Computed values

## ordered Ga0.375Al0.625N [P3m1], P3m1 site ordering, fraction of unlike pairs = 25%
GGA-PBEsol results
ΔE relative to the P3m1 ordered structure (38% unlike pairs): -0.768 meV atom⁻¹

## ordered Mg0.375Zn0.625O [P3m1], P3m1 site ordering, fraction of unlike pairs = 12%
SevenNet-l3i5 (machine-learned potential) results
ΔE relative to the P3m1 ordered structure (38% unlike pairs): 4.067 meV atom⁻¹

## ordered Ga0.5Al0.5P [P3m1], P3m1 site ordering, fraction of unlike pairs = 25%
GGA-PBE results
ΔE relative to the P3m1 ordered structure (38% unlike pairs): -0.539 meV atom⁻¹

## ordered Mg0.5Zn0.5O [P3m1], P3m1 site ordering, fraction of unlike pairs = 50%
SevenNet-0 (machine-learned potential) results
ΔE relative to the P3m1 ordered structure (38% unlike pairs): -1.710 meV atom⁻¹

## ordered ZnS0.5Se0.5 [P3m1], P3m1 site ordering, fraction of unlike pairs = 25%
LDA results
remark: doubtful: it includes the strain energy of another functional's geometry
ΔE relative to the P3m1 ordered structure (38% unlike pairs): -0.241 meV atom⁻¹

## HfSSe [P3m1], P3m1 site ordering, fraction of unlike pairs = 50%
LDA results
remark: doubtful: it includes the strain energy of another functional's geometry
ΔE relative to the P3m1 ordered structure (38% unlike pairs): -2.730 meV atom⁻¹